We ran DFT (PBEsol) on tetragonal AgAuZnSiS₄ (#82) (remark: doubtful) and found that its hole effective mass mh* harmonically averaged over directions is 0.346 m0.

When Kr (Fm-3m) (+1% biaxial strain in the (111) plane) is calculated with SCAN (remark: doubtful), the hole effective mass mh* harmonically averaged over directions is 3.009 m0.

We ran TASK on rhombohedral RbCl₃ (#166) (remark: doubtful) and found that its hole effective mass mh* harmonically averaged over directions is 2.456 m0.

We ran DFT (PBEsol) on rhombohedral KRhSe₂ (#166) (uniaxially strained by -2% along [0001]) and found that its hole effective mass mh* harmonically averaged over directions is 1.111 m0, its strain energy per atom is 1.559 meV per atom and its σ (uniaxial, tension positive) is -1.048 GPa.